{"formula": "LiRuIn2(110) surface", "sg": "Fm-3m, No. 225", "case": "9.1 Å thick", "xc": "r2SCAN meta-GGA", "density of electronic states g(E) within roughly 0.2 eV on either side of the Fermi level [states/eV per atom]": 0.442}
{"formula": "ThRh2Si2", "sg": "I4/mmm", "xc": "r2SCAN meta-GGA", "density of electronic states g(E) within roughly 0.2 eV on either side of the Fermi level [states/eV per atom]": 0.498}
{"formula": "TiAu2(100) surface", "sg": "I4/mmm, No. 139", "case": "5.1 Å thick", "xc": "DFT (PBEsol)", "density of electronic states g(E) within roughly 0.2 eV on either side of the Fermi level [states/eV per atom]": 0.961, "near-EF spin polarization [%]": 30.44, "maximum local spin moment [μ_B]": 0.815}
{"formula": "In2AlPSb2", "sg": "P3m1, No. 156", "xc": "DFT (PBEsol)", "density of electronic states g(E) within roughly 0.2 eV on either side of the Fermi level [states/eV per atom]": 0.062, "Voigt–Reuss–Hill shear modulus [GPa]": 23.07, "VRH Young's modulus [GPa]": 60.11, "elastic stiffness constant C11 [GPa]": 81.54, "elastic stiffness constant C12 [GPa]": 35.45, "elastic stiffness constant C13 [GPa]": 30.84}
{"formula": "1T-TiSe2", "sg": "P-3m1, No. 164", "xc": "WC", "density of electronic states g(E) within roughly 0.2 eV on either side of the Fermi level [states/eV per atom]": 0.321, "average band velocity magnitude at EF [10⁵ m/s]": 4.246}
{"formula": "NiCu2", "case": "(010) slab, around 7 angstroms thick, outermost copper swapped out for gold", "xc": "DFT (PBEsol)", "remark": "doubtful", "density of electronic states g(E) within roughly 0.2 eV on either side of the Fermi level [states/eV per atom]": 0.858}
{"formula": "W6C5", "sg": "C2/m", "case": "(110) surface, 13.1 Å film", "xc": "r2SCAN meta-GGA", "density of electronic states g(E) within roughly 0.2 eV on either side of the Fermi level [states/eV per atom]": 0.368}
{"formula": "Fe3Ni2(110) surface", "sg": "I4/mmm, No. 139", "case": "5.3 Å thick", "xc": "DFT (PBE)", "density of electronic states g(E) within roughly 0.2 eV on either side of the Fermi level [states/eV per atom]": 1.069, "near-EF spin polarization [%]": -68.46, "maximum local spin moment [μ_B]": 2.969}
{"formula": "MnP-type CrP", "sg": "Pnma", "case": "(010) surface, 6.0 Å film", "xc": "DFT (PBE)", "remark": "doubtful", "density of electronic states g(E) within roughly 0.2 eV on either side of the Fermi level [states/eV per atom]": 1.003}
{"formula": "CuAuSn", "case": "(001) slab, around 13 angstroms thick, outermost tin swapped out for antimony", "xc": "PW91", "density of electronic states g(E) within roughly 0.2 eV on either side of the Fermi level [states/eV per atom]": 0.389}
{"formula": "AuCuCd2Pb2(110) surface", "sg": "F222, No. 22", "case": "7.1 Å thick", "xc": "revPBE+D3(BJ)", "remark": "doubtful", "density of electronic states g(E) within roughly 0.2 eV on either side of the Fermi level [states/eV per atom]": 0.401}
{"formula": "ε-TiH2(101) surface", "sg": "I4/mmm, No. 139", "case": "10.2 Å thick", "xc": "DFT (PBE)", "density of electronic states g(E) within roughly 0.2 eV on either side of the Fermi level [states/eV per atom]": 0.567}
{"formula": "TiVO4(100) surface", "sg": "P-42_1m, No. 113", "case": "6.8 Å thick", "xc": "DFT (PBEsol)", "remark": "doubtful", "density of electronic states g(E) within roughly 0.2 eV on either side of the Fermi level [states/eV per atom]": 0.297, "near-EF spin polarization [%]": 70.84}
{"formula": "TaWN2", "sg": "P3m1, No. 156", "xc": "DFT (PBEsol)", "density of electronic states g(E) within roughly 0.2 eV on either side of the Fermi level [states/eV per atom]": 0.762, "average band velocity magnitude at EF [10⁵ m/s]": 2.749}
{"formula": "Co5Ni", "sg": "P2/m, No. 10", "xc": "DFT (PBEsol)", "density of electronic states g(E) within roughly 0.2 eV on either side of the Fermi level [states/eV per atom]": 1.095, "near-EF spin polarization [%]": -72.40, "maximum local spin moment [μ_B]": 1.651}
{"formula": "Ti2NbCN2", "sg": "Imm2, No. 44", "xc": "DFT (PBEsol)", "density of electronic states g(E) within roughly 0.2 eV on either side of the Fermi level [states/eV per atom]": 0.356}
{"formula": "Ag3Sn", "sg": "Pmmn, No. 59", "xc": "PW91", "density of electronic states g(E) within roughly 0.2 eV on either side of the Fermi level [states/eV per atom]": 0.275}
{"formula": "Mo6C5(110) surface", "sg": "C2/m, No. 12", "case": "13.2 Å thick", "xc": "DFT-LDA", "density of electronic states g(E) within roughly 0.2 eV on either side of the Fermi level [states/eV per atom]": 0.441}
{"formula": "L10 TiGa", "sg": "P4/mmm", "case": "(110) surface, 15.7 Å film", "xc": "revPBE", "density of electronic states g(E) within roughly 0.2 eV on either side of the Fermi level [states/eV per atom]": 0.854}
{"formula": "PtCu4", "case": "(001) slab, slab thickness ca. 13 Å, Miller indices {110} in the underlying cubic lattice, Au substitution at the outermost Cu positions", "xc": "DFT (PBEsol)", "density of electronic states g(E) within roughly 0.2 eV on either side of the Fermi level [states/eV per atom]": 0.436}
{"formula": "AuCuSb(010) surface", "sg": "Pmm2, No. 25", "case": "10.5 Å thick", "xc": "DFT (PBEsol)", "density of electronic states g(E) within roughly 0.2 eV on either side of the Fermi level [states/eV per atom]": 0.351}
{"formula": "Mo2CSi(100) surface", "sg": "Pmn2_1, No. 31", "case": "7.5 Å thick", "xc": "DFT (PBEsol)", "density of electronic states g(E) within roughly 0.2 eV on either side of the Fermi level [states/eV per atom]": 0.751}
{"formula": "SrFe2As2", "sg": "I4/mmm, No. 139", "xc": "r2SCAN meta-GGA", "remark": "doubtful", "density of electronic states g(E) within roughly 0.2 eV on either side of the Fermi level [states/eV per atom]": 0.610}
{"formula": "PtCoO2 delafossite(11-20) surface", "case": "4.3 Å thick", "xc": "DFT (PBE)", "density of electronic states g(E) within roughly 0.2 eV on either side of the Fermi level [states/eV per atom]": 0.901}